We ran r2SCAN and r2SCAN+rVV10 on BaAgScTe3 in P2_1/m, No. 11 and found that its electronic permittivity is 8.75, its ionic permittivity is 7.85, its refractive index is 2.96, its birefringence is 0.322, its reflectance below the gap is 0.245 and its electronic polarisability is 32.0 Å³ per formula unit.

We ran r2SCAN and r2SCAN+rVV10 on Se2S in C2, No. 5 and found that its electronic permittivity is 8.19, its ionic permittivity is 0.71, its refractive index is 2.86, its birefringence is 0.854, its reflectance below the gap is 0.232 and its electronic polarisability is 13.2 Å³ per formula unit.

We ran r2SCAN and r2SCAN+rVV10 on AgAlGeSe4 in I-4, No. 82 and found that its electronic permittivity is 7.11, its ionic permittivity is 2.32, its refractive index is 2.67, its birefringence is 0.021, its reflectance below the gap is 0.207 and its electronic polarisability is 27.8 Å³ per formula unit.

When Li3Gd(BO3)2 in P21/c is calculated with hybrid DFT (HSE06), the electronic permittivity is 2.75, the refractive index is 1.66, the birefringence is 0.066, the reflectance below the gap is 0.061 and the electronic polarisability is 11.0 Å³ per formula unit.

We ran DFT (r2SCAN) on Ca2LaAgF8 in I4/mmm, No. 139 and found that its electronic permittivity is 2.41, its ionic permittivity is 5.89, its refractive index is 1.55, its birefringence is 0.002, its reflectance below the gap is 0.047 and its electronic polarisability is 13.4 Å³ per formula unit.

When CaC2O2N2 in R3c, No. 161 is calculated with DFT (r2SCAN), the electronic permittivity is 3.14, the ionic permittivity is 6.68, the refractive index is 1.77, the birefringence is 0.306, the reflectance below the gap is 0.078 and the electronic polarisability is 7.64 Å³ per formula unit.

When Sn5O6 in P2_1/c, No. 14 is calculated with r2SCAN and r2SCAN+rVV10, the electronic permittivity is 6.03, the ionic permittivity is 5.51, the refractive index is 2.46, the birefringence is 0.149, the reflectance below the gap is 0.177 and the electronic polarisability is 28.3 Å³ per formula unit.

We ran hybrid DFT (HSE06) on BaSiF6 in Fm-3m and found that its electronic permittivity is 1.72, its refractive index is 1.31, its birefringence is 0.000, its reflectance below the gap is 0.018 and its electronic polarisability is 7.27 Å³ per formula unit.

We ran DFT (r2SCAN) on SbO(SO4) in P-1, No. 2 and found that its electronic permittivity is 3.85, its ionic permittivity is 17.3, its refractive index is 1.96, its birefringence is 0.464, its reflectance below the gap is 0.105 and its electronic polarisability is 11.2 Å³ per formula unit.

When YAgOSe in P4/nmm is calculated with hybrid DFT (HSE06), the electronic permittivity is 6.49, the refractive index is 2.55, the birefringence is 0.073, the reflectance below the gap is 0.190 and the electronic polarisability is 11.3 Å³ per formula unit.

We ran hybrid DFT (HSE06) on BaSbAsO6 in P312 and found that its electronic permittivity is 3.17, its refractive index is 1.78, its birefringence is 0.124, its reflectance below the gap is 0.079 and its electronic polarisability is 13.3 Å³ per formula unit.

When KZnP in P6_3/mmc, No. 194 is calculated with DFT (r2SCAN), the electronic permittivity is 6.86, the ionic permittivity is 3.48, the refractive index is 2.62, the birefringence is 0.850, the reflectance below the gap is 0.200 and the electronic polarisability is 11.4 Å³ per formula unit.

We ran DFT (r2SCAN) on delafossite AgScO2 in R-3m, No. 166 and found that its electronic permittivity is 5.38, its ionic permittivity is 6.85, its refractive index is 2.32, its birefringence is 0.092, its reflectance below the gap is 0.158 and its electronic polarisability is 7.81 Å³ per formula unit.

We ran hybrid DFT (HSE06) on Ca2Nb2O7 in Fd-3m, No. 227 and found that its electronic permittivity is 4.66, its refractive index is 2.16, its birefringence is 0.000, its reflectance below the gap is 0.135 and its electronic polarisability is 18.6 Å³ per formula unit. In the lab, Ca2Nb2O7 (P21) shows a refractive index of 2.16 (single crystal, middle principal value).

We ran hybrid DFT (HSE06) on La2SeF4 in R-3m, No. 166 and found that its electronic permittivity is 3.90, its refractive index is 1.98, its birefringence is 0.082, its reflectance below the gap is 0.107 and its electronic polarisability is 13.8 Å³ per formula unit.

When GeRuS in Pmn2_1, No. 31 is calculated with hybrid DFT (HSE06), the electronic permittivity is 15.4, the refractive index is 3.93, the birefringence is 0.302, the reflectance below the gap is 0.353 and the electronic polarisability is 9.45 Å³ per formula unit.

We ran DFT (r2SCAN) on Ba9Ge4O in I4/m, No. 87 and found that its electronic permittivity is 18.0, its ionic permittivity is 22.8, its refractive index is 4.24, its birefringence is 0.177, its reflectance below the gap is 0.383 and its electronic polarisability is 103 Å³ per formula unit.

We ran hybrid DFT (HSE06) on RbFeSe2 in C2/c and found that its electronic permittivity is 5.11, its refractive index is 2.26, its birefringence is 0.514, its reflectance below the gap is 0.149 and its electronic polarisability is 16.0 Å³ per formula unit.

When Ca5SnS6 in C2/m is calculated with hybrid DFT (HSE06), the electronic permittivity is 5.32, the refractive index is 2.31, the birefringence is 0.007, the reflectance below the gap is 0.156 and the electronic polarisability is 39.8 Å³ per formula unit.

We ran hybrid DFT (HSE06) on Ta2O5 in Pbam and found that its electronic permittivity is 3.42, its refractive index is 1.85, its birefringence is 0.180, its reflectance below the gap is 0.089 and its electronic polarisability is 12.9 Å³ per formula unit. Experimentally, Ta2O5 (phase not stated) has an electronic permittivity of 4.84 (from refractive index squared) and a refractive index of 2.28 (at 400 nm).

When Sr4MnTiO8 in Cmmm, No. 65 is calculated with hybrid DFT (HSE06), the electronic permittivity is 4.51, the refractive index is 2.12, the birefringence is 0.038, the reflectance below the gap is 0.130 and the electronic polarisability is 23.8 Å³ per formula unit.

When Sr3CaO4 in Pm-3m, No. 221 is calculated with DFT (r2SCAN), the electronic permittivity is 3.53, the ionic permittivity is 35.9, the refractive index is 1.88, the birefringence is 0.000, the reflectance below the gap is 0.093 and the electronic polarisability is 14.3 Å³ per formula unit.

When MgHgSi2P4 in I-4 is calculated with DFT (r2SCAN), the electronic permittivity is 9.74, the ionic permittivity is 2.96, the refractive index is 3.12, the birefringence is 0.076, the reflectance below the gap is 0.265 and the electronic polarisability is 29.8 Å³ per formula unit.

When BaAlSi5O2N7 in P1, No. 1 is calculated with hybrid DFT (HSE06), the electronic permittivity is 3.67, the refractive index is 1.91, the birefringence is 0.039, the reflectance below the gap is 0.098 and the electronic polarisability is 22.0 Å³ per formula unit.